With transition-state theory on RPBE//r2SCAN+rVV10, we obtain for the reaction AsH3(g) → AsH2* + H* (dissociative adsorption) at neighbouring atoms of two dimers in one row (bare Si and bare Si) on 2×1 reconstruction of the clean Si(001) surface (surface supercell of 2.36 nm²) (remark: r2SCAN+rVV10 missed its lab check on barriers; a state with two lone dangling bonds may have a lower, spin-polarized form) a log10 of the rate constant in s⁻¹ from the adsorbed state at 400 °C of 11.0, a log10 of the rate constant in s⁻¹ from the adsorbed state at 600 °C of 11.3, a log10 of the rate constant in s⁻¹ from the adsorbed state at 800 °C of 11.5 and a log10 of the rate constant in s⁻¹ from the adsorbed state at 1000 °C of 11.7.
With transition-state theory on r2SCAN+rVV10, we obtain for the reaction Si2H6(g) → SiH3* + SiH3* (dissociative adsorption; SiH3 goes to the Ge atom and SiH3 to the Si atom) at two bonded surface atoms (bare Si and bare Ge) on otherwise hydrogen-covered silicon (110) surface (surface supercell of 1.25 nm²) (remark: this method missed its lab check on barriers) a log10 of the rate constant in s⁻¹ from the adsorbed state at 800 °C of 9.7 and a log10 of the rate constant in s⁻¹ from the adsorbed state at 1000 °C of 10.0.
Calculations on the reaction O-SiH(NMe2)2* + NH2 → O-Si(NMe2)2* + NH3 (hydrogen abstraction by a radical; following O-H* + SiH(NMe2)3 → O-SiH(NMe2)2* + HNMe2; the grafted Si is bonded to one O of the surface) on hydroxylated α-cristobalite SiO<sub>2</sub>(101) (single silanols, 4.9 OH/nm²) (simulation cell of area 1.63 nm²) with transition-state theory on HSE06-D3(BJ)//r2SCAN+rVV10 with a ωB97M-V cluster correction (remark: not checked against measurements; depends by tenths of an eV on whether the radical is hydrogen-bonded; depends on whether the radical takes a hydrogen bond) yield a log10 of the rate constant (s⁻¹) for reaction from the adsorbed state at 300 °C of 10.8 and a log10 of the rate constant (s⁻¹) for reaction from the adsorbed state at 400 °C of 11.0.